Sn2InCu4Au in No. 25 was studied in PET-OMAD-S (machine-learned potential), where its highest phonon frequency at q = 0 for the cell used in the calculation equals 251.1 cm⁻¹.
Cu3Ga2ScO6 in No. 12 was studied in DFT-r2SCAN, where its highest phonon frequency at q = 0 for the cell used in the calculation equals 714.7 cm⁻¹ and its energy relative to the composition-weighted average of ScCuO2 and GaCuO2 in their R-3m forms equals 26.83 meV atom⁻¹.
Within DFT (LDA), GaInTe2I2 in No. 1 is found to have a highest phonon frequency at q = 0 for the cell used in the calculation of 235.7 cm⁻¹ and an energy relative to the composition-weighted average of InTeI and GaTeI in their C2/m forms of 8.985 meV atom⁻¹.
WMo5 in No. 65 was studied in PET-OMat-S (machine-learned potential), where its highest phonon frequency at q = 0 for the cell used in the calculation equals 242.7 cm⁻¹.
Within DFT (LDA), AlKS2 in No. 40 is found to have a highest phonon frequency at q = 0 for the cell used in the calculation of 541.8 cm⁻¹.
Within DFT-PBEsol, GaAgMgS3 in No. 8 is found to have a highest phonon frequency at q = 0 for the cell used in the calculation of 387.0 cm⁻¹.
GaAl3N2P2 in No. 35 was studied in HISS, where its highest phonon frequency at q = 0 for the cell used in the calculation equals 573.2 cm⁻¹.
Within DFT-PBEsol, Zn2CdMgSe4 in No. 121 is found to have a highest phonon frequency at q = 0 for the cell used in the calculation of 300.6 cm⁻¹ and a harmonic mean of the directional hole effective masses of 0.246 m_0.
Within WC, Ba2SrAs2 in P-3m1 is found to have a highest phonon frequency at q = 0 for the cell used in the calculation of 148.4 cm⁻¹ and an energy relative to the composition-weighted average of Sr3As2 and Ba3As2 in their P-3m1 forms of 27.40 meV atom⁻¹.
Within DFT-r2SCAN, Mo2WN6 in C222 is found to have a highest phonon frequency at q = 0 for the cell used in the calculation of 1166 cm⁻¹ and an energy relative to the composition-weighted average of WN2 and MoN2 in their P6422 forms of 2.880 meV atom⁻¹.
SnZnAgCuS4 in No. 82 was studied in DFT-HSE06, where its highest phonon frequency at q = 0 for the cell used in the calculation equals 340.5 cm⁻¹ and its energy relative to the composition-weighted average of Cu2ZnSnS4 and Ag2ZnSnS4 in their I-4 forms equals 11.93 meV atom⁻¹.
aluminum antimonide (AlSb) was studied in DFT-PBEsol, where its highest phonon frequency at q = 0 for the cell used in the calculation equals 336.1 cm⁻¹.
Ba2SeS in No. 123 was studied in MACE-MPA-0 (machine-learned potential), where its highest phonon frequency at q = 0 for the cell used in the calculation equals 169.3 cm⁻¹.
Within DFT-PBEsol, MgIn2O4 in P21/m is found to have a highest phonon frequency at q = 0 for the cell used in the calculation of 669.2 cm⁻¹.
Sn2Ge3 in No. 12 was studied in SevenNet-0 (machine-learned potential), where its highest phonon frequency at q = 0 for the cell used in the calculation equals 209.6 cm⁻¹.
Within DFT-PBEsol, Zn2Cd2Mg2SeS5 in No. 1 is found to have a highest phonon frequency at q = 0 for the cell used in the calculation of 350.4 cm⁻¹, an energy relative to the composition-weighted average of MgCdZnSe3 and MgCdZnS3 in their Cm forms of -0.605 meV atom⁻¹ and a harmonic mean of the directional hole effective masses of 0.435 m_0.
GaKGeSe4 in No. 82 was studied in DFT-r2SCAN, where its highest phonon frequency at q = 0 for the cell used in the calculation equals 275.5 cm⁻¹.
Within DFT-r2SCAN, zinc-blende SrO in F-43m is found to have a highest phonon frequency at q = 0 for the cell used in the calculation of 423.1 cm⁻¹.
BiSeBr in P21/m was studied in rVV10, where its highest phonon frequency at q = 0 for the cell used in the calculation equals 169.4 cm⁻¹.
Within r2SCAN+D3(BJ)-ATM, CsKNb2O6 in R3m is found to have a highest phonon frequency at q = 0 for the cell used in the calculation of 860.5 cm⁻¹.
Within r2SCAN+D3(BJ)-ATM, NaLiNb2O6 in R3 is found to have a highest phonon frequency at q = 0 for the cell used in the calculation of 800.2 cm⁻¹ and an energy relative to the composition-weighted average of LiNbO3 and NaNbO3 in their R-3 forms of 8.486 meV atom⁻¹.
NiGa2S4 in C2/m (-3% uniaxial strain along [010]) was studied in r2SCAN+rVV10, where its highest phonon frequency at q = 0 for the cell used in the calculation equals 457.4 cm⁻¹, its largest atomic spin magnetic moment equals 1.399 Bohr magnetons, its ΔE vs. the undeformed cell equals 7.065 meV atom⁻¹ and its σ_uniaxial (tensile > 0) equals -3.954 GPa.
Within DFT-r2SCAN, CdVAlO4 in Imma is found to have a highest phonon frequency at q = 0 for the cell used in the calculation of 725.9 cm⁻¹ and a largest atomic spin magnetic moment of 1.658 Bohr magnetons.
MoV5 in No. 10 was studied in MACE-MPA-0 (machine-learned potential), where its highest phonon frequency at q = 0 for the cell used in the calculation equals 283.2 cm⁻¹.
Ca3Sr2BaAs6 in No. 155 was studied in DFT-PBEsol, where its highest phonon frequency at q = 0 for the cell used in the calculation equals 226.8 cm⁻¹, its energy relative to the composition-weighted average of BaCaAs2 and SrCaAs2 in their P-6m2 forms equals 6.108 meV atom⁻¹, its shear modulus (VRH average) equals 26.66 GPa, its VRH-averaged elastic modulus E equals 66.67 GPa, its polycrystalline Poisson's ratio ν (Hill average) equals 0.250 and its longitudinal acoustic velocity (polycrystalline average) equals 4.335 km s⁻¹.
Within EAM (force field), NiCu2 in Cmcm is found to have a highest phonon frequency at q = 0 for the cell used in the calculation of 275.0 cm⁻¹.
Within DFT-PBEsol, CuSrLiCl6 in No. 149 is found to have a highest phonon frequency at q = 0 for the cell used in the calculation of 290.8 cm⁻¹ and a largest atomic spin magnetic moment of 0.737 Bohr magnetons.
Within DFT-HSE06, ZnMgKBO3Cl2 in No. 146 is found to have a highest phonon frequency at q = 0 for the cell used in the calculation of 1290 cm⁻¹ and an energy relative to the composition-weighted average of KZn2BO3Cl2 and KMg2BO3Cl2 in their R32 forms of -1.649 meV atom⁻¹.
Within DFT-HSE06, Al4In2Ag5LiSe12 in No. 82 is found to have a highest phonon frequency at q = 0 for the cell used in the calculation of 382.2 cm⁻¹ and an energy relative to the composition-weighted average of Ag3InAl2Se6 and Li3InAl2Se6 in their I-4 forms of -0.858 meV atom⁻¹.
Within DFT-PBEsol, Rb2VF4 in I4/mmm (-1% biaxial strain in the (001) plane) is found to have a highest phonon frequency at q = 0 for the cell used in the calculation of 517.9 cm⁻¹, a largest atomic spin magnetic moment of 2.298 Bohr magnetons, a ΔE vs. the undeformed cell of 1.312 meV atom⁻¹ and an average in-plane stress (tensile positive) of -1.288 GPa.
Within DFT-r2SCAN, InWO4 in No. 12 is found to have a highest phonon frequency at q = 0 for the cell used in the calculation of 835.7 cm⁻¹.
Within DFT-r2SCAN, potassium tetrabromopalladate (K2PdBr4) in No. 139 is found to have a highest phonon frequency at q = 0 for the cell used in the calculation of 245.2 cm⁻¹.